With PBEsol, we obtain for SrCaNI [P63mc] an average volume per atom of 24.1 Å³/atom.